Calculated properties

Task: estimate the LAK on r2SCAN geometries result for an In atom (bonded to 6 O; 2.80 Å from the defect) at interstitial H (charge -1; as a hydroxyl; nearest metals Zn at 2.4 Å, Ga at 2.7 Å, In at 2.8 Å, In at 2.9 Å and Zn at 3.3 Å) in amorphous-phase InGaZnO4 (remark: such values missed their lab check, which had only other elements; a learned potential made the glass; metals trap two of the electrons, and in HSE06 such forms are almost never as stable as charge +1; includes a lasting rearrangement of the glass).
Answer: ¹¹⁵In quadrupolar coupling constant C_Q 151 MHz

Task: estimate the HSE06 result for a selenium dopant on an oxygen site in quartz (SiO2) (#154) (charge -1, spin 1/2, about C1 symmetry, nucleus: O with 2 Si at 1.61 to 1.62 Å, 4.97 Å from the atom with the most spin) (remark: this charge is never the stable one).
Answer: oxygen-17 hyperfine interaction tensor eigenvalue closest to zero -11.5 MHz, ¹⁷O A-tensor eigenvalue of intermediate magnitude -11.6 MHz, oxygen-17 hyperfine interaction tensor eigenvalue farthest from zero -15.2 MHz and core-polarisation term of the isotropic ¹⁷O HFCC 0.66 MHz